According to rev-vdW-DF2//r2SCAN+rVV10, InMe3 adsorbed on β-Si3N4(10-10) with 4.5 NH2 and 4.5 NH per nm² (molecular adsorbate, areal density 0.76 nm⁻²) (remark: not checked against measurements) has an adsorption energy (negative if bound) of -1.10 eV. According to HSE06 hybrid DFT, a Zr-on-Al substitution paired with a Zn-on-Al substitution in aluminum nitride (charge -1, spin 1/2, about Cs symmetry, nucleus: Al with 4 N at 1.87 to 1.88 Å, 2.95 Å from the atom with the most spin, mean of 2 alike) (remark: the isotropic part lacks core polarization) has an isotropic ²⁷Al hyperfine coupling a of 13.7 MHz and an axial ²⁷Al hyperfine coupling b (A∥ = a + 2b) of 0.56 MHz. At the r2SCAN+rVV10//rev-vdW-DF2 level, the reaction SiH2Br2* → SiH2Br* + Br* on Si-terminated ZrSi2(021) (axes c < a < b) (remark: not checked against measurements) shows a reaction energy (each species adsorbed separately) of -1.85 eV. At the TASK level, O at an interstitial site near the interface between (1-100)-oriented 4H-SiC and its SiO2 overlayer (0.1 Å from interface 2 on the a-SiO2 side, q = +2: 1 C + 2 Si neighbours, q = -2: 2 Si neighbours) (remark: one site in one model; the same calculation in HSE06 missed its lab check) shows a transition level above valence band of 4H-SiC (+1/0) of 0.83 eV. According to HSE06 hybrid DFT, As on Ga's site in zinc-blende GaP (F-43m) (charge -1, spin 1/2, about C3v symmetry, nucleus: Ga with 4 P at 2.35 to 2.36 Å, 6.97 Å from the atom with the most spin, mean of 3 alike) has a net spin on the atom (in its Voronoi cell) of 0.005 electrons, a net s spin on the atom (in its PAW sphere) of 0.002 electrons and a net p spin on the atom (in its PAW sphere) of 0.003 electrons. At the rev-vdW-DF2 level, Si/Ti-terminated C54-TiSi2(131) slab with N in a subsurface interstitial position (axes a < b < c, the most weakly bound atom of an adsorbed layer of 5.4 N atoms/nm² (4 per cell), with the others left on the surface, most stable site 2.15 to 4.3 Å deep) (remark: this method missed its lab check on pure metals) shows an energy relative to N on the surface of 1.66 eV. According to rev-vdW-DF2, CH3CH2CH2CH2 adsorbed on Al/Cu-terminated θ-CuAl2(101) has a net Bader charge on the adsorbate of -0.69 e, a work function change on adsorption (one adsorbate per 1.41 nm²) of -0.17 eV and a highest harmonic wavenumber of the adsorbate of 3000 cm-1. According to G0W0@ωB97X-D3(BJ)//ωB97X-D3(BJ), gaseous TiCl3(hfac) (name: trichloro(hexafluoroacetylacetonato)titanium) (remark: not checked against measurements) has a binding energy of occupied level 19 (counted from the highest, with levels of like energy grouped) of 18.4 eV, a binding energy of occupied level 20 (counted from the highest, with levels of like energy grouped) of 19.4 eV, a binding energy of occupied level 21 (counted from the highest, with levels of like energy grouped) of 19.5 eV, a binding energy of occupied level 22 (counted from the highest, with levels of like energy grouped) of 21.1 eV, a binding energy of occupied level 23 (counted from the highest, with levels of like energy grouped) of 21.9 eV and a binding energy of occupied level 24 (counted from the highest, with levels of like energy grouped) of 22.8 eV.